DFT results

Within RPBE, Ga grain-boundary diffusion in fcc Cu along the Σ5 (210)[001] symmetric tilt boundary (remark: the same calculation in r2SCAN missed its lab check) is found to have a solute segregation energy from the preferred site in bulk copper (negative for binding) of -0.16 eV.
diffusion of Mn along the Cu(111)–TaN(0001) coincidence boundary, with N-terminated WC-type TaN (4:3 coincidence cell, rotation angle 30°, TaN strained by -0.6% and -0.6%) was studied in r²SCAN (remark: this method missed its lab check; an idealized interface), where its solute segregation energy from the preferred site in bulk copper (negative for binding) equals -0.92 eV.
boundary diffusion of Ru along the commensurate (coincidence) Cu(111)/3C-SiC(111) interface, Si termination (13:9 coincidence cell, rotation angle 13.9°, SiC strained by -1.4% and -1.4%) was studied in r²SCAN (remark: this method missed its lab check; an idealized interface; may depend on the cell's width), where its solute segregation energy from the preferred site in bulk copper (negative for binding) equals -1.02 eV.
Ti diffusion along the coincidence interface of Cu(111) with two sheets of graphene (12:13 interface supercell, layers twisted by 16.1°, graphene lattice strained -1.5% and -1.5%) was studied in rev-vdW-DF2 (remark: the same calculation in r2SCAN missed its lab check; an idealized interface), where its solute segregation energy from the preferred site in bulk copper (negative for binding) equals 0.07 eV.
Within GGA-PBEsol, migration of carbon in the plane of the coincidence interface between Cu(111) and the Ti-terminated (111) face of TiN (4:3 coincidence cell, rotation angle 30°, TiN strained by -2.4% and -2.4%) (remark: the same calculation in r2SCAN missed its lab check; an idealized interface) is found to have a solute segregation energy from the preferred site in bulk copper (negative for binding) of -2.19 eV.
Within RPBE, interphase-boundary diffusion of Al along the coincidence-matched Cu(111)/Ru(0001) interface (near-coincidence match 13:12, rotated through 16.1°, Ru layer strained in plane by -2.7% and -2.7%) (remark: the same calculation in r2SCAN missed its lab check; an idealized interface) is found to have a solute segregation energy from the preferred site in bulk copper (negative for binding) of -0.37 eV.
Within GGA-PBEsol, Mn diffusion along the coincidence interface of Cu(111) with N-terminated wurtzite AlN(000-1) (matched at 13:9 surface cells, rotated by 13.9°, AlN strained by -2.2% and -2.2%) (remark: the same calculation in r2SCAN missed its lab check; an idealized interface; may depend on the cell's width; the cell's two interfaces act on each other across the thin layer) is found to have a solute segregation energy from the preferred site in bulk copper (negative for binding) of -0.88 eV.